Simulation summary

PBEsol ΔSCF on r²SCAN+rVV10 geometries gives a Co atom (bonded to 5 C and Co, and to Ge of the surface) of intact adsorbed dicobalt hexacarbonyl tert-butylacetylene on unpassivated germanium (100) in the p(2×2) tilted-dimer structure (adsorbate coverage of 0.78 per nm²) (remark: its lab check passed, but had no case like this; partly dissociated, with a bond stretched by over 18%; its calibration, in a metal, may not carry over; less sure for a transition metal in a compound) a core-level Co 2p3/2 binding energy (from the vacuum level of the adsorbate-free surface, calibrated to one measured line) of 784.94 eV.

r²SCAN ΔSCF on r²SCAN+rVV10 geometries gives a surface Co atom (bonded to 9 Co, and to S of the adsorbate; 0.1 Å above the adsorbate-free surface's top heavy atom; one of 2 alike) beside intact adsorbed BuSH on pristine cobalt (0001) substrate (adsorbate coverage of 1.19 per nm²) (remark: its lab check passed, but had no case like this; its calibration, in a metal, may not carry over; at best metastable, as a reacted form is lower; about the mean of a spin-split line) a core-level Co 2p3/2 binding energy (from the Fermi level, calibrated to one measured line) of 778.32 eV.

HSE06 ΔSCF on r²SCAN+rVV10 geometries gives a Co atom (bonded to 4 C and Co) of intact adsorbed dicobalt hexacarbonyl tert-butylacetylene on bare β-Si3N4(0001) (coverage 0.67 per nm²) (remark: its lab check passed, but had no case like this; the surface is metastable, as it has a lower form; partly dissociated, with a bond stretched by over 18%; its calibration, in a metal, may not carry over; at best metastable, as a reacted form is lower; a bond of the surface opens; less sure for a transition metal in a compound) a core-level Co 2p3/2 binding energy (from the vacuum level of the adsorbate-free surface, calibrated to one measured line) of 786.42 eV.

PBEsol ΔSCF on r²SCAN+rVV10 geometries gives a surface Co atom (bonded to 7 Si, and to Ga of the adsorbate; 0.6 Å below the adsorbate-free surface's top heavy atom) beside reacted GaCl3 (split into Cl2Ga (on Co and Si) and Cl (on Co and Si)) on (111)-oriented CoSi2 with a bare surface ending in the atomic planes Si, Co, Si (adsorbate coverage of 0.91 per nm²) (remark: its lab check passed, but had no case like this; its calibration, in a metal, may not carry over; other products may be lower) a core-level Co 2p3/2 binding energy (from the Fermi level, calibrated to one measured line) of 778.54 eV.

r²SCAN ΔSCF on r²SCAN+rVV10 geometries gives a Co atom (bonded to 4 C, and to Ir of the surface) of intact adsorbed dicobalt hexacarbonyl tert-butylacetylene on pristine iridium (111) substrate (adsorbate coverage of 0.63 per nm²) (remark: its lab check passed, but had no case like this; partly dissociated, with a bond stretched by over 18%; its calibration, in a metal, may not carry over; at best metastable, as a reacted form is lower; less sure for a transition metal in a compound) a core-level Co 2p3/2 binding energy (from the Fermi level, calibrated to one measured line) of 778.69 eV.